Compound & Case & Method & Result \\
\hline
gaseous GeH2(GeH3) & name: (germyl)dihydridogermanium & ωB97M-V//ωB97X-D3(BJ) & Ge 4p weight in the hole orbital created by vertical ionization 81 %; H 1s weight in the hole orbital created by vertical ionization 8 %; Ge 4s weight in the hole orbital created by vertical ionization 7 %; r_rms of the orbital vacated on vertical ionisation 1.8 angstrom \\
gaseous GeHEt & name: ethylhydridogermanium & ωB97M-V//ωB97X-D3(BJ) & Ge 4p weight in the hole orbital created by vertical ionization 50 %; C 2p weight in the hole orbital created by vertical ionization 18 %; Ge 4s weight in the hole orbital created by vertical ionization 17 %; H 1s weight in the hole orbital created by vertical ionization 11 %; r_rms of the orbital vacated on vertical ionisation 1.8 angstrom \\
gaseous GeH2F & name: fluorogermyl radical & ωB97M-V//ωB97X-D3(BJ) & Ge 4p weight in the hole orbital created by vertical ionization 60 %; Ge 4s weight in the hole orbital created by vertical ionization 14 %; H 1s weight in the hole orbital created by vertical ionization 14 %; F 2p weight in the hole orbital created by vertical ionization 8 %; fraction of the orbital vacated by vertical ionization not spanned by the occupied free-atom shells 5 %; r_rms of the orbital vacated on vertical ionisation 1.6 angstrom \\
gaseous GeH2I & name: iodogermyl radical & ωB97M-V//ωB97X-D3(BJ) & Ge 4p weight in the hole orbital created by vertical ionization 54 %; I 5p weight in the hole orbital created by vertical ionization 23 %; Ge 4s weight in the hole orbital created by vertical ionization 11 %; H 1s weight in the hole orbital created by vertical ionization 9 %; r_rms of the orbital vacated on vertical ionisation 1.9 angstrom \\